DFT results

formula & system & theory & remark & result \\
\hline
β-Si$_3$N$_4$(0001) slab covered with 6.0 F/nm² and 6.0 NH/nm² & etch step (*N)2SiF2 + CF4(g) → (*N)SiF3 + *N(CF3) (CF4 breaking the Si-N back bond; once the site has reacted with 1 HF; the site also has a dative bond to *NH2), periodic slab with a lateral area of 1.50 nm² & RPBE//r2SCAN+rVV10 & not checked against measurements & energy change on adsorption of the intact reactant (negative if bound) 0.18 eV; reaction energy ΔE$_r$ (product relative to isolated reactants) 1.58 eV \\
InAs(111)B-2×2 free of foreign adsorbates & reaction H2(g) → H* + H* (dissociative adsorption) at two atoms of one trimer (bare As and bare As), 1.92 nm² slab cell & HSE06-D3(BJ)//r2SCAN+rVV10 & not checked against measurements & energy of adsorption before reaction, with negative values for bound states -0.06 eV; ΔE$_{rxn}$ from the separated reactants to the product 0.05 eV \\
CuCl surface with (110) orientation & ligand transfer Cl* + HI → I* + HCl, which hands I to a top Cu atom (originally bonded to 3 Cl), lateral cell area of 1.60 nm² & ωB97M-V//r2SCAN+rVV10 & not checked against measurements; the whole slab distorted, so it may not be the real surface & energy of adsorption before the reaction step (negative if bound) -0.36 eV; ΔE$_{rxn}$ (separated reactants → separated products) -0.49 eV; reaction energy from the separated reactants to the adsorbed products, before desorption 0.07 eV; reaction energy from the separated reactants to the separated products, in the surface's lowest form found -0.56 eV \\
a-AlOF & ligand transfer F* + HBr → Br* + HF, which hands Br to a top Al atom (originally bonded to 4 F and 2 O), lateral cell area of 1.39 nm² & r2SCAN+rVV10 & not checked against measurements; one site of one small amorphous model; the starting site has a lower form & energy of adsorption before the reaction step (negative if bound) -0.64 eV; ΔE$_{rxn}$ (separated reactants → separated products) 0.36 eV; reaction energy from the separated reactants to the adsorbed products, before desorption 0.15 eV; product desorption energy 0.21 eV \\
fluorinated monoclinic HfO2(-111), with 18.3 F per nm² & ligand transfer F* + SiCl(CH3)3 → Cl* + SiF(CH3)3, which hands Cl to a top Hf atom (originally bonded to 5 F and 3 O), 1.31 nm² cell & r2SCAN+rVV10 & not checked against measurements; the starting site has a lower form; the surface is metastable, as it has a lower form & energy of adsorption before the reaction step (negative if bound) -0.61 eV; reaction energy from the separated reactants to the separated products, in the surface's lowest form found 0.03 eV \\
α-quartz SiO2(10-10) with 7.6 vicinal silanols per nm² & etch step (*O)2SiF2 + HCl(g) → (*O)SiClF2 + *OH (HCl breaking the Si-O back bond; once the site has reacted with 1 HF), 1.31 nm² cell & r2SCAN+rVV10 & not checked against measurements & energy change on adsorption of the intact reactant (negative if bound) -0.39 eV; reaction energy ΔE$_r$ (product relative to isolated reactants) 0.30 eV; ΔE$_{rxn}$ (separated reactants → product, best site found) -0.06 eV \\
GaSb(110) clean surface & reaction Ga(C2H5)3(g) → Ga(C2H5)2* + C2H5* (dissociative adsorption; Ga(C2H5)2 goes to the Sb atom and C2H5 to the Ga atom) at two bonded surface atoms (bare Ga and bare Sb), 1.58 nm² slab cell & RPBE//r2SCAN+rVV10 & not checked against measurements & energy of adsorption before reaction, with negative values for bound states 0.25 eV; ΔE$_{rxn}$ from the separated reactants to the product 0.06 eV \\
Si(111) surface with each topmost Si atom bonded to one H atom & etch step (*Si)3SiBr + HCl(g) → (*Si)2SiBrCl + *SiH (HCl breaking the Si-Si back bond), periodic slab with a lateral area of 1.15 nm² & rev-vdW-DF2//r2SCAN+rVV10 & not checked against measurements & energy change on adsorption of the intact reactant (negative if bound) -0.20 eV; ΔE$_{rxn}$ (separated reactants → product, best site found) 0.34 eV \\
bare α-Al2O3(0001) & reaction SiH4 → SiH3* + H* (dissociative adsorption), periodic cell with a 1.37 nm² cross section & RPBE//r2SCAN+rVV10 & not checked against measurements & energy change on reactant adsorption (adsorbed minus separated) -0.03 eV; reaction energy from separated reactants to product at the most stable site found -0.36 eV \\
platinum (111) with 1/4 ML of oxygen adsorbed in fcc hollows (2×2) & reaction Pt(MeCp)Me3 → C9H15Pt* + H* (dissociative adsorption), 1.07 nm² slab cell & rev-vdW-DF2//r2SCAN+rVV10 & not checked against measurements; its electronic state is in doubt & energy of adsorption before reaction, with negative values for bound states -1.06 eV; ΔE$_{rxn}$ from the separated reactants to the product -0.48 eV; reaction energy ΔE, separated reactants → product, at the most favorable site found -1.52 eV \\
amorphous Si2N2O with 1.7 NH2, 3.4 OH and 3.4 NH per nm² & etch step (*N)(*O)2SiF + H2O(g) → (*N)(*O)SiF(OH) + *OH (H2O breaking the Si-O back bond), at the Si that starts bonded to F at 1.59, O at 1.62, O at 1.62 and N at 1.70 Å, whose 1.62 Å bond breaks, 1.18 nm² cell & r2SCAN+rVV10 & not checked against measurements; one patch of a glass that a learned potential made; one site of one small amorphous model; the surface is metastable, as it has a lower form & energy change on adsorption of the intact reactant (negative if bound) -0.84 eV \\
Ge(110) surface with each topmost Ge atom bonded to one H atom & etch step (*Ge)(*GeH)GeF2 + HF(g) → (*GeH)GeF3 + *GeH (HF breaking the Ge-Ge back bond; once the site has reacted with 1 HF), periodic slab with a lateral area of 1.36 nm² & RPBE//r2SCAN+rVV10 & not checked against measurements & energy change on adsorption of the intact reactant (negative if bound) -0.18 eV; reaction energy ΔE$_r$ (product relative to isolated reactants) -0.59 eV \\